DD-PBE0 gives H_i defect in amorphous In-Sb oxide, cation ratio In:Sb = 5:1 (mean value over the sites) (remark: a learned potential made the glass; not checked against measurements; in r2SCAN it would probably ionise first at some sites) a minimum one-step diffusion barrier for H hopping between metal neighbors in the -1 charge state of 0.56 eV.
DD-PBE0 gives Cl interstitial in amorphous In-Ga-Zn-O (In:Ga:Zn = 3:2:1) (mean value over the sites) (remark: a learned potential made the glass; not checked against measurements; a lower hop is often missed; one hop doesn't show how mobile it is) a lowest single-hop migration barrier of Cl, charge -1 of 1.32 eV.
HSE gives an O vacancy holding one H in amorphous In-Si oxide (In:Si = 5:1) (mean over sites) (remark: a learned potential made the glass; not checked against measurements; in r2SCAN it would probably ionise first at some sites) a minimum barrier for a single hop converting M–H to hydroxyl, q = +1 of 1.19 eV and a minimum one-step diffusion barrier for H hopping between metal neighbors in the +1 charge state of 1.36 eV.
HISS gives an O vacancy with one H inside, in amorphous InTiO (cation ratio In:Ti = 5:1) (mean value over the sites) (remark: a learned potential made the glass; not checked against measurements; in r2SCAN it would probably ionise first at some sites) a minimum barrier for a single hop converting M–H to hydroxyl, q = +1 of 1.31 eV and a minimum one-step diffusion barrier for H hopping between metal neighbors in the +1 charge state of 1.43 eV.
HSE gives F_i defect in amorphous In-Zn oxide, cation ratio In:Zn = 2:1 (mean over 3 sites with 2 In + 1 Zn around the defect's anion) (remark: a learned potential made the glass; not checked against measurements; a lower hop is often missed; one hop doesn't show how mobile it is) a lowest single-hop migration barrier of F, charge -1 of 1.07 eV.
HSE gives interstitial O in amorphous In-Ga-Zn oxide (In:Ga:Zn = 1:3:6) (mean over sites) (remark: a learned potential made the glass; not checked against measurements; it may sooner change its charge at some sites; a lower hop is often missed) a lowest single-hop barrier (charge -2, the spare oxide ion moves on) of 0.79 eV.
HSE06 (relaxed in HSE06) predicts that interstitial H in amorphous Sn-Zn oxide (Sn:Zn = 1:1) (mean over sites) (remark: a learned potential made the glass; not checked against measurements; in r2SCAN it would probably ionise first at some sites) has a minimum one-step diffusion barrier for H hopping between metal neighbors in the -1 charge state of 0.96 eV.
HISS predicts that an O-vacancy–H complex, i.e. one H sitting in V_O, in a-In2O3 (150 atoms per supercell) (mean value over the sites) (remark: a learned potential made the glass; not checked against measurements; in r2SCAN it would probably ionise first at most sites) has a minimum one-step diffusion barrier for H hopping between metal neighbors in the +1 charge state of 1.46 eV.
r²SCAN predicts that H interstitial defect in amorphous SnO2 (mean value over the sites) (remark: a learned potential made the glass; not checked against measurements; only 6 of 18 sites gave a value; in r2SCAN it would probably ionise first at some sites) has a minimum one-step diffusion barrier for H hopping between metal neighbors in the -1 charge state of 0.79 eV.
DD-PBE0 predicts that H interstitial in amorphous Al-Sn-Zn-O (Al:Sn:Zn = 1:2:4) (mean value over the sites) (remark: a learned potential made the glass; not checked against measurements; in r2SCAN it would probably ionise first at some sites) has a minimum one-step diffusion barrier for H hopping between metal neighbors in the -1 charge state of 0.74 eV.
HSE06 (relaxed in HSE06) predicts that Cl interstitial in amorphous In-Ga-Zn-O (In:Ga:Zn = 1:2:1) (mean value over the sites) (remark: a learned potential made the glass; not checked against measurements; a lower hop is often missed; one hop doesn't show how mobile it is) has a lowest single-hop migration barrier of Cl, charge -1 of 1.31 eV.
HISS predicts that an interstitial H2 molecule in amorphous InGaZnO4 (mean over sites beside voids) (remark: a learned potential made the glass; not checked against measurements) has a barrier height of the easiest single hop of H2 to a new site, charge state 0 of 0.81 eV.
DD-PBE0 predicts that F interstitial in amorphous In-Ga-Zn-O (In:Ga:Zn = 5:1:3) (mean value over the sites) (remark: a learned potential made the glass; not checked against measurements; a lower hop is often missed; one hop doesn't show how mobile it is) has a lowest single-hop migration barrier of F, charge -1 of 0.97 eV.
HSE gives interstitial H in amorphous In-Al-Zn oxide (In:Al:Zn = 3:1:2) (mean over sites) (remark: a learned potential made the glass; not checked against measurements; in r2SCAN it would probably ionise first at some sites) a minimum one-step diffusion barrier for H hopping between metal neighbors in the -1 charge state of 0.75 eV.
HSE gives F on O's site in amorphous In-Ga oxide (In:Ga = 2:1) (mean over 3 sites with 1 In + 1 Ga around the defect's anion) (remark: a learned potential made the glass; not checked against measurements; a lower hop is often missed; one hop doesn't show how mobile it is; the sites that gave a value needn't be typical) a lowest single-hop migration barrier of F, charge +1 of 0.94 eV.
DD-PBE0 predicts that interstitial H in amorphous In-Sn-Zn oxide (In:Sn:Zn = 4:1:1) (mean over sites) (remark: a learned potential made the glass; not checked against measurements; in r2SCAN it would probably ionise first at some sites; a larger cell would probably lower r2SCAN's barrier at some sites) has a minimum one-step diffusion barrier for H hopping between metal neighbors in the -1 charge state of 0.76 eV.